At the MGGAC level, Ga<sub>3</sub>BP<sub>3</sub>As in #38 shows a theoretical E<sub>gap</sub> of 1.57 eV.
At the DD-r2SCANH level, Zn<sub>4</sub>SSe<sub>3</sub> in #215 (at 4 GPa) shows a theoretical E<sub>gap</sub> of 3.12 eV.
At the HSE06 hybrid DFT level, PbClI in #156 shows a theoretical E<sub>gap</sub> of 3.44 eV.
At the HSE06+D3(BJ) level, In2BiSbS2 in Cm shows a theoretical E<sub>gap</sub> of 1.15 eV.
At the HSE06 hybrid DFT level, CsKRbIrH<sub>6</sub> in #216 shows a theoretical E<sub>gap</sub> of 4.40 eV.
At the HSEsol level, Mg<sub>2</sub>ScTaO<sub>6</sub> in #146 shows a theoretical E<sub>gap</sub> of 5.98 eV.
According to HSE06 hybrid DFT, Mg<sub>2</sub>Si in #225 (-3.6% uniaxial strain along [001]) has a theoretical E<sub>gap</sub> of 0.29 eV. Experimentally, unstrained Mg2Si (antifluorite, Fm-3m) has a band gap of 0.77 eV (0 K).
At the r2SCAN meta-GGA level, TaPTe in #12 shows a theoretical E<sub>gap</sub> of 0.00 eV.
At the HSE06 hybrid DFT level, Ra2ZrSnO6 in Fm-3m (+1% biaxial strain in the (001) plane) shows a theoretical E<sub>gap</sub> of 5.31 eV.
At the HISS level, Sn<sub>2</sub>GeSi<sub>5</sub> in #156 (remark: doubtful) shows a theoretical E<sub>gap</sub> of 0.54 eV.
According to HSE06+D3(BJ), Pt<sub>3</sub>SeS<sub>3</sub>Te<sub>2</sub> in #156 (+1.2% biaxial strain in the (0001) plane) has a theoretical E<sub>gap</sub> of 0.00 eV.
According to vdW-DF3-opt2, In2Al2NP3 in C2 has a theoretical E<sub>gap</sub> of 0.54 eV.